A neutral vacant sulfur site (VS) in a sheet of TaS2 (36 atoms per supercell) was studied in DFT-LDA, where its height between the outermost atoms equals 3.347 Å, its mean outward shift of the defect site's first shell of neighbours equals 0.422 Å and its largest shift of a host atom equals 0.439 Å.

The (110) face of cubic Cs3AlF6 (t_film = 6.5 Å) was studied in r2SCAN meta-GGA, where its surface energy equals 0.3 J/m².

Within DFT (PBEsol), ordered Na5InSe3.5S0.5 (Pm) is found to have a theoretical band gap of 1.5 eV.

Within DFT (PBE), the (110) face of NbAs (I4_1md) (t_film = 7.3 Å) (remark: doubtful: it includes the strain energy of another functional's geometry) is found to have a surface energy of 1.8 J/m².